At the MS0 level, Al₉MoRhW in No. 149 shows a mean density of states in a window of roughly ±0.4 eV centred on EF of 0.314 states/eV per atom.
At the r2SCAN level, ordered Sn₀.₅Ge₀.₂₅Si₀.₂₅As in No. 121 (remark: without LO-TO splitting) shows a highest-frequency Γ mode without LO–TO splitting of 334 cm-1.
At the r2SCAN+D3(BJ) level, Ge₂O₆Ti in No. 162 (in the ZrGe₂O₆ lattice) shows a lowest ω_opt(Γ) (< 0 if imaginary) of -134.3 cm-1, an average electronic part of the relative permittivity of 5.703, a n∞ (orientational average) of 2.388 and a birefringence n∥ − n⊥ relative to the optic axis of 0.186.
At the HSE06 level, ordered Cd₀.₂Mg₀.₈S₀.₈Se₀.₂ in No. 119 shows a calculated band gap Eg of 3.6 eV.
According to HSE06, In3AlAs4 in Amm2 has a mean atomic volume of 27 Å^3/atom.
At the r2SCAN level, TaGaOCl4 in C2 shows a calculated lowest direct bandgap of 2.524 eV.
According to GFN1-xTB (tight binding), Al₄As₃N in No. 38 ((010) in-plane biaxial strain of +2%) (remark: doubtful: it relaxed to a cell whose proportions differ from the given one's by over 8%) has a lowest ω_opt(Γ) (< 0 if imaginary) of 29.75 cm-1.
At the r2SCAN level, ordered Sn₀.₂₅Si₀.₂₅Ge₀.₅ in No. 6 (+1% axial strain in the [010] direction) shows a mean atomic volume of 25 Å^3/atom.
At the PET-OMAD-S (machine-learned potential) level, Be₃CdSe₇Zn₃ in No. 160 shows a B0 of 65 GPa.
At the HSE06 level, Sc6Cu4AlIn in I4/mmm shows an arithmetic mean of the Voigt and Reuss shear moduli of 48.10 GPa, a VRH Young's modulus of 121.3 GPa, a highest zone-center phonon frequency of the computed cell of 274.8 cm-1, a Poisson's ratio νH in the Hill approximation of 0.261, a longitudinal wave velocity of the polycrystalline aggregate of 5.483 km/s and a transverse wave speed cT in a polycrystalline solid of 3.117 km/s.
At the optPBE-vdW level, Mg3CdS4 in R-3m shows a calculated band gap Eg of 1.8 eV.
At the PBEsol level, AlAs₂B₂P in No. 44 (+3.6% [010] uniaxial strain, lateral dimensions fixed) shows a calculated band gap Eg of 0.4 eV.
At the PET-OMat-S (machine-learned potential) level, AlMo₅W₂ in No. 139 shows a lowest ω_opt(Γ) (< 0 if imaginary) of 131.1 cm-1.
At the MS1 level, LaLiOSe in No. 129 shows a calculated band gap Eg of 3.4 eV.
According to r2SCAN+rVV10, HgPbS₂ in No. 38 has a mean density of states in a window of roughly ±0.2 eV centred on EF of 0.347 states/eV per atom and a mean carrier speed at the Fermi energy of 3.430 10⁵ m/s.
At the PBE0 level, Br₅Cs₂ITh in No. 107 (-0.8% axial strain in the [100] direction) shows a mean atomic volume of 44 Å^3/atom.